{"compound": "Co₆TaGe₆", "space_group": "P6/mmm, #191", "system": "-1% [11̄00] uniaxial strain", "method": "PBE", "density of states within about 0.4 eV of the Fermi level [states/eV per atom]": 0.768, "energy relative to the unstrained cell [meV/atom]": 1.149, "uniaxial stress, positive in tension [GPa]": -2.700}
{"compound": "Ti₄N₄SO", "space_group": "Cm, #8", "method": "PBE", "lattice constant a [Å]": 5.966, "lattice constant b [Å]": 10.67, "lattice constant c [Å]": 5.395, "density [g/cm³]": 2.859, "mean distance to the nearest neighbour [Å]": 1.923, "β of the conventional cell [°]": 91.06}
{"compound": "ordered NiSi₀.₂₅Ge₀.₇₅", "space_group": "Pmn2₁, #31", "system": "-3% [001] uniaxial strain", "method": "WC", "density of states within about 0.4 eV of the Fermi level [states/eV per atom]": 0.288}
{"compound": "Pd", "space_group": "Fm-3m", "system": "-3% biaxial strain in the (110) plane", "method": "PBEsol", "density of states within about 0.2 eV of the Fermi level [states/eV per atom]": 1.923, "mean Fermi velocity [10⁵ m/s]": 3.307, "energy relative to the unstrained cell [meV/atom]": 19.81, "mean in-plane stress, positive in tension [GPa]": -7.515}
{"compound": "InS", "system": "sheet, +1.6% uniaxial strain in its plane, at right angles to a shortest lattice vector", "method": "LDA", "ionization potential [eV]": 6.54}
{"compound": "rutile hafnium(IV) oxide", "space_group": "P4₂/mnm, #136", "method": "PBEsol", "lowest optical phonon at the zone centre (negative if imaginary) [cm⁻¹]": 96.33, "mean electronic relative permittivity": 4.724, "measured": "HfO2 (phase not stated): electronic permittivity 4 (refractive index squared)"}
{"compound": "TaSSe", "space_group": "C2", "method": "PBE+D3(BJ)", "density of states within about 0.4 eV of the Fermi level [states/eV per atom]": 0.448, "energy relative to the R3m order [meV/atom]": -2.294}
{"compound": "SnSi₂O₆", "space_group": "C222, #21", "method": "HSE06@PBE", "computed smallest direct gap [eV]": 5.283}
{"compound": "Pd₄ZrCaP₄", "space_group": "C2/m, #12", "system": "ε_biax = -0.5% in the (100) plane", "method": "PBE", "volume [Å³ per atom]": 16.2}
{"compound": "Ga5AlP6", "space_group": "P3m1", "method": "PBE", "static permittivity": 12.2}
{"compound": "MgCdTe2", "space_group": "P3m1", "method": "PBEsol", "remark": "without LO-TO splitting", "top optical phonon [cm⁻¹]": 245}
{"compound": "InSc₄Y₂N₇", "space_group": "I4mm, #107", "system": "sheared by +2.25% between the [100] and [001] axes", "method": "PBEsol", "energy relative to the unstrained cell [meV/atom]": 2.586, "shear stress [GPa]": 2.981}